Ga2S3 (space group Cm) was studied in r2SCAN+rVV10, where its highest phonon frequency equals 438 cm-1, its highest longitudinal phonon frequency at gamma equals 438 cm-1, its mean phonon frequency equals 231 cm-1, its Debye temperature of the mean phonon frequency equals 443 K, its widest phonon gap equals 64 cm-1 and its zero point energy equals 43.0 meV/atom. Experimentally, Ga2S3 (γ, F-43m) has a zone-centre LO phonon of 10.8 THz (298 K, infrared reflectivity).

Valence-band holes in BeAlB (space group F-43m, No. 216) was studied in r2SCAN + spin-orbit coupling (remark: The undoped crystal's own electrons and holes change the coefficient by 10 μV/K or more up to 10²⁰ per cm³ at 300 K, up to 10²⁰ at 600 K and up to 10²⁰ at 900 K, and the second set's often at heavier doping and lower temperature too. Those values hang on the gap, and on giving electrons and holes the same relaxation time. r2SCAN can close a real gap. HSE06 gives these bands a gap of 0.24 eV), where its Seebeck coefficient at 300 K (doping 1e+18 per cm³) equals 29 μV/K, its Seebeck coefficient at 300 K (doping 1e+19 per cm³) equals 66 μV/K, its Seebeck coefficient at 300 K (doping 1e+20 per cm³) equals 129 μV/K and its Seebeck coefficient at 300 K (doping 1e+21 per cm³) equals 33 μV/K.